Calculated properties

| compound | space group | system | method | remark | result |
|---|---|---|---|---|---|
| aluminium arsenide | F-43m | As_Al at the (110) APB, after sliding sideways from the ideal structure, charge 0 | r2SCAN meta-GGA | not checked against measurements; the reference site may not be converged | segregation energy (on the site nearest the fault plane, negative if bound) -0.846 eV |
| the gas-phase reaction BiH2(SH) → BiH2 + SH | - | - | PBE0-D3(BJ) | - | Bi-S distance to the leaving ligand in the reactant 2.521 Å; total Wiberg-Mayer bond order to the leaving ligand 0.95; relaxed force constant of the bond that breaks 167 N/m; Bader charge on the leaving ligand in the reactant -0.39 e; electronic dissociation energy to unrelaxed fragments 247 kJ/mol |
| bixbyite indium sesquioxide | - | vanadium at the In position, on the In site with 6 O neighbours at a mean 2.19 Å, net spin 0 μB at charge +2 and 1 μB at charge +1 | r2SCAN meta-GGA | the host also self-traps holes; such energies were too low in their lab check | vertical emission energy if radiative (hole capture at charge +1) 0.45 eV |
| tetragonal (P42/nmc) HfO2 with uncompensated vacancies on 4.69% of the O sites | - | stress-free, Hf32O61 cell | r2SCAN+rVV10 | - | volume per cation site 32.75 Å³ |
| monoclinic gallia | - | Ge at the Ga position, tetrahedral Ga site, charge +1 | DFT (PBEsol) | - | on-site force constant of Ge (softest direction) 28.6 eV/Å²; on-site force constant of Ge (intermediate direction) 35.7 eV/Å²; on-site force constant of Ge (stiffest direction) 37.1 eV/Å² |
| gaseous Rh(dmae) | - | name: (2-dimethylaminoethoxo)rhodium | ωB97X-D3(BJ) | a ground state's spin is unsure | Hirshfeld charge on the Rh atom 0.15 e; Hirshfeld charge on the 2-dimethylaminoethoxo ligand -0.15 e |
| (011) wall between head-to-tail 90° domains in the polar o-phase (Pca21) of HfO2 | - | a twin that exchanges b and c, by the operation (-a,c,b) | r2SCAN+rVV10 | not checked against measurements | wall energy 638.1 mJ/m²; barrier for the whole wall to move one step (with oxygen staying in its cation tetrahedron) 140.9 mJ/m²; change in polarization across the wall (with oxygen staying in its cation tetrahedron) 76.6 μC/cm²; expansion across the wall 6 pm |
| gas-phase dissociation RuCp(SiH3)(CO) → RuCp(CO) + SiH3 | - | - | B2GP-PLYP-D3(BJ)//ωB97X-D3(BJ) | not checked against measurements | bond dissociation energy at 0 K 3.83 eV |
| Ti segregant at the O-terminated Ir(111)/SiO2(0001) coincidence interface (SiO2 as α-quartz) | - | substituting on the most compressed Ir site, one solute atom per 0.83 nm², matched at 13:4 surface cells, rotated by 13.9°, SiO2 strained by -0.4% and -0.4% | r2SCAN meta-GGA | not checked against measurements; an idealized interface, with no sites tried inside the SiO2; the partner has distorted | segregation energy from a substitutional site in bulk Ir (negative if bound) -0.97 eV |
| Mo monomer on a monolayer of Au strained pseudomorphically to W(110) | - | - | transition-state theory on RPBE with r2SCAN+rVV10's prefactor | not checked against measurements; the added element's arrangement is assumed | rate per path of hopping in the easiest direction (25 °C) 2.2e+07 s⁻¹; rate per path of hopping in the easiest direction (100 °C) 2.2e+08 s⁻¹; rate per path of hopping in the easiest direction (250 °C) 3e+09 s⁻¹; rate per path of hopping in the easiest direction (400 °C) 1.3e+10 s⁻¹ |
| CH3C(O)NCH2* → CH3C(O)NCH* + H* on Ru(0001) | - | - | optB88-vdW//rev-vdW-DF2 | not checked against measurements | reaction energy (each species adsorbed separately) 0.07 eV |
| amorphous InGaZnO4 with 6.9 OH groups per square nanometer | - | reaction O-Ga(NMe2)2* + H2O → O-Ga(NMe2)(OH)* + HNMe2 (co-reactant's ligand exchange; following O-H* + Ga(NMe2)3 → O-Ga(NMe2)2* + HNMe2; the grafted Ga is bonded to one O and one OH of the surface), 1.16 nm² cell | rev-vdW-DF2//r2SCAN+rVV10 | not checked against measurements; one patch of a glass that a learned potential made | adsorption energy before reaction (negative if bound) -0.58 eV; reaction energy (from the separated reactants to the separated products) -0.36 eV; reaction energy (from the separated reactants to the adsorbed products, before desorption) -0.36 eV; desorption energy of the gaseous product 0.00 eV |